Simulation summary

- MgAl4O7 [C2/c], neutral Mg vacancy, 48-atom cell, from the pure elements: PBEsol defect formation energy 9.8 eV
- tetragonal barium gallium aluminum telluride (BaGaAlTe$_4$) [#125], (100) slab, thickness t = 8.4 Å: HSE12 electron affinity (EA) 3.4 eV
- tetragonal Er-Ru-Au-Sn compound Er$_2$RuAu$_3$Sn$_2$ [#115]: HSE06 magnetic moment per atom 0.9 μ_B/atom
- rhombohedral ordered Mg$_{0.2}$Cd$_{0.8}$Te [#160], selenium substituting for tellurium ($\mathrm{Se_{Te}}$) (site 5 of 5), substitution level 1/20: HSE06 substitution energy -0.3 eV
- tetragonal Ti-Ru-Co-Cu compound Ti$_3$RuCoCu [#99], scandium substituting for titanium ($\mathrm{Sc_{Ti}}$) (next to 4 Co, 4 Ru and 6 Ti), substitution level 1/12: PBEsol substitution energy 0.2 eV
- NbMo2Se4Te2 [Cm]: rVV10 E$_{form}$ -0.5 eV/atom
- orthorhombic cobalt monoboride (CoB) [#62]: PBEsol average DOS within approximately ±0.4 eV of the Fermi level 0.387 states/eV per atom
- Pt3Ni [R-3m], (11-20) surface, 6.8 Å film: HSE06 calculated band gap 0.0 eV
- cubic Ag-Zn-In compound Ag$_3$ZnIn$_8$(111) slab [#221], thickness t = 3.8 Å: r2SCAN+D4 (remark: doubtful) average DOS within approximately ±0.2 eV of the Fermi level 0.201 states/eV per atom
- Mg2Zn2Al [P4/mbm], (100) surface, 13.2 Å film: HSE06 (remark: doubtful: it includes the strain energy of another functional's geometry) surface energy 1.0 J/m^2
- Th3P4-type hafnium(IV) nitride, chromium substituting for hafnium ($\mathrm{Cr_{Hf}}$), substitution level 1/12: SevenNet-l3i5 (machine-learned potential) substitution energy 4.0 eV
- Au3Ag7Al [P3], neutral Ag vacancy (next to 9 Ag and 3 Au), 33-atom cell: r2SCAN+D3(BJ)-ATM average DOS within approximately ±0.4 eV of the Fermi level 0.267 states/eV per atom
- monoclinic In$_2$Ga$_3$PAs$_4$ [#8], neutral missing arsenic atom ($\mathrm{V_{As}}$) (site 3 of 4), 30 atoms per supercell: r2SCAN average outward displacement of the defect's nearest neighbors -0.202 Å, max. displacement of host atoms 0.538 Å
- infinite-layer SrCuO2 [P4/mmm], Er substituting for Sr, 1 in 8: HSE06 average DOS within approximately ±0.4 eV of the Fermi level 0.152 states/eV per atom, degree of spin polarisation around E$_F$ -21.26 %, M$_{tot}$ per cell 4.774 μB, maximum spin magnetic moment on a single atom 2.969 μB
- orthorhombic Cs$_2$Zn$_7$CdP$_2$As$_4$ [#42]: PBEsol V/N 22 Å^3/atom
- Nb-W compound Nb$_2$W, (001)-oriented film, around 10 angstroms thick, outermost niobium swapped out for molybdenum: optPBE-vdW vacuum work function 4.1 eV